Computed values

Within r2SCAN, LuHf3Be4Ge4 (P-6m2, hexagonal) is found to have a r2SCAN resistivity of a square wire of width 8 nm at 300 K of 36.8 μΩ cm. The (001) surface of CsDySb2TeSe4 (Pnma) was studied in r2SCAN+rVV10, where its γ_surf equals 0.3 J m⁻². Within r2SCAN, Zn3CoS4 (P-43m, cubic) (temperature: 300) is found to have a four-phonon contribution to the total scattering rate of heat-carrying phonons at 300 K (BTE, r2SCAN) of 22.1 % and a mean free path above which phonons carry half of the heat at 300 K (Boltzmann transport, r²SCAN) of 432.8 nm. Within HSE06, Be2Si3CN4 (Cmc21, orthorhombic) is found to have a net spin moment of 0.0 μB per atom. LaHfO2N (Pnma, orthorhombic) was studied in r2SCAN, where its D_calc equals 8.73 g/cm3, its energy relative to competing phases equals 9 meV/atom and its cohesive energy per atom equals 7.25 eV per atom. Zn2W3O8 (P63mc) (gap: G0W0, wavelength: 633, pitch: 285, height: 316) was studied in Meep, on r2SCAN with the gap of G0W0 from r2SCAN, where its flat-lens zone efficiency at λ = 633 nm equals 60 %. Hg2TaNbO6 (P3, trigonal) was studied in r2SCAN with independent particles and HSE06's gap, where its constringence equals 12.7, its polarization anisotropy of the absorption onset equals 0.08 eV, its independent-particle electronic dielectric constant equals 4.50, its theoretical maximum solar cell efficiency for a film 500 nm thick equals 0.8 % and its absorption coefficient at 589 nm equals 0.00 per μm. CaCdZnAs2 (P21/m, monoclinic) (temperature: 300) was studied in Boltzmann equation in PET-MAD, on a structure that the potential relaxed and DFT didn't, where its wave-like tunneling fraction of κL at 300 K from the Boltzmann transport equation with a machine learning potential equals 8.82 %, its 4ph share of the total scattering rate of heat-carrying phonons at 300 K (phonon BTE with an ML potential) equals 5.6 %, its mean free path above which phonons carry half of the heat at 300 K (Boltzmann transport, machine-learned potential) equals 32.9 nm, its lattice thermal conductivity along the a axis at 300 K from the Boltzmann transport equation with a machine learning interatomic potential equals 2.30 W/m-K, its BTE-calculated LTC along the b axis at 300 K using a machine-learning force field (MLFF) equals 2.55 W/m-K and its lattice contribution to the c-axis thermal conductivity at 300 K from Boltzmann transport theory with a machine learning potential (MLP) equals 1.93 W/m-K. Within r2SCAN+rVV10, KAlO2 (Pna21) (temperature: 300) is found to have a c-axis phonon thermal conductivity κph at T = 300 K (Boltzmann transport equation, r²SCAN meta-GGA) of 2.07 W/m-K. A (20-21)-oriented surface of W2Mo2C3 (P63/mmc, hexagonal) was studied in PBEsol, where its electron work function equals 4.9 eV. Within r2SCAN+rVV10, CuGa3As2Te2 (P-4m2) is found to have an incompressibility of 66 GPa. Within r2SCAN, a (3 0 -1)-oriented surface of Al3Te5 (P21/c, monoclinic) is found to have a γ_surf of 0.3 J m⁻². Within r2SCAN, Al (Fm-3m, cubic) is found to have a D_calc of 2.82 g/cm3, an energy relative to competing phases of 1 meV/atom, a cohesive energy per atom of 3.59 eV per atom and a D(EF) of 0.37 per eV per atom. Measurements on it find a density of 2.7 g/cm³ (cast) and a cohesive energy of 326.4 kJ/mol (enthalpy of atomization). AgScSe2 (P-3m1, trigonal) (temperature: 300, carriers: holes, doping: 19) was studied in AMSET, without screening, in r2SCAN with spin-orbit coupling, where its AMSET hole drift mobility at T = 300 K equals 93 cm²/Vs, its p-type Seebeck coefficient S (10¹⁹ cm⁻³, 300 K, AMSET) equals 159 μV K⁻¹ and its AMSET power factor S²σ at optimal hole doping at 300 K equals 2.8 μW/(cm K²). Li2BaY2ZrTe5 (P3m1, trigonal) was studied in r2SCAN, where its volume equals 29 Å3/atom. Within r2SCAN+rVV10, PtInAs (F-43m) is found to have a shear modulus of 12 GPa and an E of 33 GPa. The (001) surface of U8VMo2Tc (Pmmm) was studied in LDA, where its γ_surf equals 2.6 J m⁻². Within HSE06 with spin-orbit coupling where it matters, averaged at 300 K, over all directions, Hg2VO3 (P-1) (carriers: holes) is found to have a HSE06 mean hole effective mass mh* of 0.60 m0. Within r2SCAN, MgSnP2 (P41212) is found to have a volume of 26 Å3/atom. Cs9Pt3In5 (P-6m2, hexagonal) (wavelength: 633, thickness: 10) was studied in r2SCAN, for the best-conducting or the mean polarisation (remark: above a zero of ε1 at 1.07 eV that is too damped to count), where its Epl of the lowest plasmon mode (best-conducting or average polarization) equals 2.89 eV. Within HSE06, Ba3Ir2O9 (P63/mmc) (remark: the magnetic order is undecided) is found to have a maximum local magnetic moment of 1.04 μB, a saturation magnetisation μ_0M_s of 0.00 T and a magnetic energy difference ΔE = E_other − EFM (lowest-energy other order) of -48 meV per magnetic atom. ZnAl2SiN4 (Pmn21, orthorhombic) (temperature: 300) was studied in Boltzmann equation in r2SCAN, where its average κL at 300 K (BTE, r2SCAN) equals 69.87 W/m-K, its r2SCAN phonon thermal conductivity κph in the direction of poorest heat conduction at 300 K equals 61.2 W/m-K, its ratio of maximum to minimum directional lattice thermal conductivity at 300 K from the Boltzmann transport equation with the r2SCAN functional equals 1.26, its mean relative phonon linewidth at 300 K (BTE, r2SCAN) equals 0.46 % and its fractional contribution of intermode tunnelling to κph at T = 300 K from the phonon Boltzmann equation in r2SCAN equals 0.29 %. W5MoO12 (P212121, orthorhombic) was studied in r2SCAN+U, where its shear modulus equals 135 GPa and its E equals 340 GPa. Within HSE06, GaO (Imm2, orthorhombic) is found to have a theoretical bandgap of 2.8 eV. A (2 0 -1)-oriented surface of Lu4Zr3O12 (P-1, triclinic) was studied in r2SCAN+rVV10, where its γ_surf equals 1.4 J m⁻². Within r2SCAN, Hf2N (P-3m1) is found to have an E_form of -1.4 eV per atom. A (10-10)-oriented surface of Sc2Nb2AlC3 (P63/mmc, hexagonal) was studied in PBEsol, where its γ_surf equals 1.7 J m⁻². Ti2CS (P63/mmc) was studied in r2SCAN, where its D_calc equals 4.66 g/cm3, its energy relative to competing phases equals -56 meV/atom, its cohesive energy per atom equals 6.40 eV per atom and its D(EF) equals 0.24 per eV per atom. In the lab, it shows a density of 4.62 g/cm³ (211 MAX phase). Mn10FeGe9N20 (I-4) was studied in r2SCAN, where its E_form equals -0.4 eV per atom. Within strained cells' stresses (r2SCAN+rVV10), CaLa2Te4 (I-42d, tetragonal) is found to have a longitudinal modulus used as AMSET input of 82 GPa. Within r2SCAN, LiAsSe2 (Cc, monoclinic) (carriers: holes, per-atom: 0.1) (remark: the doped crystal may be unstable) is found to have a superconducting critical temperature Tc at a hole concentration of 0.1 per atom in r2SCAN of 5.0 K, an anisotropic Tc at a doping of 0.1 holes per atom (r2SCAN) of 5.7 K, a r2SCAN electron-phonon coupling constant λ at a doping of 0.1 holes per atom of 0.96 and an ω_log (r2SCAN, 0.1 holes/atom) of 6.9 meV. tetragonal BiOCl (P4/nmm) (temperature: 300, mass of: Cl, mass: 126.9) was studied in Boltzmann equation in r2SCAN+rVV10, with Cl's mass set to 126.9, where its orientation-averaged phonon thermal conductivity at 300 K from the Boltzmann transport equation using r²SCAN and a modified mass for one element equals 3.89 W/m-K, its lattice thermal conductivity along the most conductive direction at 300 K (BTE, r2SCAN, atomic mass of one element changed) equals 5.25 W/m-K, its lattice thermal conductivity along the least conductive direction at 300 K (BTE, r2SCAN, one element's atomic mass modified) equals 1.16 W/m-K, its κ_lat anisotropy ratio (max/min) at 300 K from the r2SCAN phonon BTE with mass substitution on a single element equals 4.52, its κ_lat (avg., isotopically pure, 300 K, r2SCAN-BTE, mass of one element modified) equals 3.93 W/m-K and its average phonon linewidth-to-frequency ratio at 300 K from the r2SCAN Boltzmann transport equation with the mass of one element modified equals 3.00 %.